crystal  symmetry  case  method  remark  theoretical minimum direct energy gap [eV]
TiSiO4  I-4  -1.5% biaxial strain in the (001) plane  DFT-PBEsol  doubtful: the cell's symmetry or starting geometry may have kept it from a lower structure  4.390
Rb2CaMgBi2  P-4m2, No. 115  -  DD-r2SCANH  -  1.563